Computed values

At the r²SCAN level, Si-site Mg impurity at the 90-degree Shockley partial dislocation in Si (Fd3̄m) (Burgers vector 1/6⟨112⟩, line along ⟨110⟩, glide plane (111), core structure: glide set, with the double-period reconstruction, one defect per 15.4 Å of line) (remark: this method missed its lab check) shows a binding energy to the dislocation (positive = attractive) at a Fermi level 0.07 eV above the VBM of 1.20 eV and a binding energy to the dislocation (positive = attractive) at a Fermi level 0.59 eV above the VBM of 1.01 eV.